Computed values

bixbyite In2O3 [Ia-3, no. 206], Mg_In-Zn_In pair, charge -1, spin 1/2, on the In site with 6 O at a mean 2.18 Å and the In site with 6 O at a mean 2.19 Å, about C1 symmetry, nucleus: In with 6 O at 2.15 to 2.20 Å, 2.17 Å from the atom with the most spin
functional: HSE06
remark: this charge is never the stable one; the isotropic part lacks core polarization
¹¹⁵In isotropic hyperfine constant: -113 MHz
¹¹⁵In dipolar hyperfine coupling T (A∥ = A_iso + 2T): -2.90 MHz